{"formula": "clean Ru(10-10) surface", "case": "bis(ethylcyclopentadienyl)ruthenium adsorbed, supercell area of 0.92 nm²", "xc": "r2SCAN+rVV10", "remark": "crowded by its periodic images; its electronic state is in doubt; r2SCAN+rVV10's magnetism here may be an artefact; the adsorbed molecule has a nearly broken bond", "supercell dipole moment change due to adsorption, positive when the positive end points to the vacuum [e Å]": 0.69, "ΔΦ [eV]": -1.35, "zero-point correction to the adsorption energy, ΔE_ZPE [eV]": -0.28, "harmonic adsorption entropy at 250 °C and 1 bar [J/(mol K)]": -189}
{"formula": "clean W(110) surface", "case": "reaction W(CO)6 → W(CO)5* + CO* at a full inhibitor layer of butanethiol (bound by BuSH → C4H9S* + ½ H2; 6.1 per nm²), supercell area of 1.48 nm²", "xc": "rev-vdW-DF2//r2SCAN+rVV10", "remark": "not checked against measurements; other bonds change too; the inhibitors move aside, over an unknown barrier; the top may be a constrained point on the way into the layer", "ΔE‡ relative to the separated reactants [eV]": 5.65, "change in transition-state energy due to the inhibitor (inhibited − uninhibited, most favorable site on each) [eV]": 10.26}
{"formula": "amorphous HfO2 with 6.7 OH/nm²", "case": "(cyclopentadienyl)tris(dimethylamido)zirconium adsorbed on a full inhibitor layer of (dimethylamino)trimethylsilane (bound by SiMe3(NMe2) + H* → SiC3H9* + C2H7N; 2.5 per nm²), supercell area of 1.19 nm²", "xc": "HSE06-D3(BJ)//r2SCAN+rVV10", "remark": "not checked against measurements; one patch of a glass that a learned potential made", "molecular ΔE_ads (negative for binding) [eV]": -0.90}
{"formula": "methylated amorphous SiO2 (a model of SiOCH), with 2.8 Si-CH3 and 1.4 OH per nm²", "case": "bis(cyclopentadienyl)nickel adsorbed on a full inhibitor layer of (dimethylamino)trimethylsilane (bound by SiMe3(NMe2) + H* → SiC3H9* + C2H7N; 0.7 per nm²), 1.45 nm² cell", "xc": "rev-vdW-DF2//r2SCAN+rVV10", "remark": "not checked against measurements; one patch of a glass that a learned potential made; the slab may have a lower form", "molecular ΔE_ads (negative for binding) [eV]": -0.53}
{"formula": "clean Cu(111) surface", "case": "H2O adsorbed on a full inhibitor layer of CF3COOH (bound by CF3COOH → C2O2F3* + ½ H2; 6.1 per nm²), supercell area of 1.48 nm²", "xc": "r2SCAN+rVV10", "remark": "includes a rearrangement of the surface", "nearest-neighbour distance from the molecule's O to surface Cu [Å]": 2.10, "nearest-neighbour distance from the molecule's H to surface O [Å]": 1.69, "net Bader charge of the adsorbed molecule [e]": 0.07}
{"formula": "TiN(100) (clean surface)", "case": "reaction WCl5 → WCl4* + Cl* at a full inhibitor layer of aniline (bound by aniline → C6H6N* + ½ H2; 4.5 per nm²), 1.78 nm² periodic slab, gas held at 10 Pa", "xc": "transition-state theory on rev-vdW-DF2//r2SCAN+rVV10", "remark": "not checked against measurements; from a constrained structure, not a true saddle; its electronic state is in doubt; the adsorbed precursor is ionized, so this holds only at about one per cell; the top may be a constrained point on the way into the layer; with estimated vibrations", "Arrhenius activation energy of the reaction from the adsorbed state at 400 °C [eV]": 1.64, "log10 of the site-normalised forward rate (s⁻¹) at 400 °C, reverse step neglected": -9.0}
{"formula": "hydroxyl-covered wurtzite ZnO(0001) (bridging OH coverage 5.6 nm⁻²)", "case": "reaction MoO2Cl2 → MoO2Cl* + Cl* at a full inhibitor layer of (dimethylamino)trimethylsilane (bound by SiMe3(NMe2) + H* → SiC3H9* + C2H7N; 2.8 per nm²), 1.44 nm² periodic slab, gas held at 10 Pa", "xc": "transition-state theory on optB88-vdW//r2SCAN+rVV10", "remark": "not checked against measurements; a product has no bond to the surface, and might desorb; a surface atom is drawn up, over an unknown barrier; from a constrained structure, not a true saddle; the polar slab has an unscreened field; the product can fall back, so it assumes a further step that takes 1 s; the top may be a constrained point on the way into the layer; with estimated vibrations", "log10 of net reaction events per site per second at 250 °C, disregarding competing reactions": -8.5, "log10 of net reaction events per site per second at 400 °C, disregarding competing reactions": -9.7, "log10 of net reaction events per site per second at 550 °C, disregarding competing reactions": -10.4}
{"formula": "amorphous Si3N4 with 4.3 NH2 and 4.3 NH per nm²", "case": "reaction N-H* + Ru(EtCp)2 → N-Ru(EtCp)* + EtCpH (Ru(EtCp)2 = bis(ethylcyclopentadienyl)ruthenium) at a full inhibitor layer of pinacolborane (bound by HBpin + H* → BC6H12O2* + H2; 1.7 per nm²), less one molecule per cell,, 1.16 nm² cell", "xc": "r2SCAN+rVV10", "remark": "not checked against measurements; its edge-sharing tetrahedra may be unusually reactive; one patch of a glass that a learned potential made; the slab has a lower form", "ΔE‡ relative to the separated reactants [eV]": 1.31, "ΔE‡ (from the adsorbed state) [eV]": 2.44, "change in transition-state energy due to the inhibitor (inhibited − uninhibited, most favorable site on each) [eV]": -0.30, "final-state energy with products adsorbed, relative to reactants at infinite separation [eV]": 0.97, "overall reaction energy, separated reactants to separated products [eV]": 2.08}